Simulation summary

[GGA-PBEsol] trigonal Ni2Ga2Al (space group P-3m1): computed band gap Eg = 0.00 eV